compound & space group & system & theory & result \\
\hline
tetragonal CuCoTi₂ & P4/mmm, no. 123 & +4.5% shear strain between [100] and [001] & PBEsol & density of states within about 0.2 eV of the Fermi level 1.270 states/eV per atom; spin polarisation near the Fermi level -0.83 %; energy relative to the unstrained cell 3.666 meV/atom; shear stress 2.005 GPa \\
cubic SnMg₄N₄ & P-43m, no. 215 & - & PET-MAD-S 1.6 (machine-learned potential) & lowest optical phonon at the zone centre (negative if imaginary) 199.5 cm⁻¹ \\